We ran DFT-r2SCAN on GeO4Sc6Sn in C2/m, No. 12 and found that its mean distance d_avg of the 6 nearest atoms from the O site is 2.245 Å.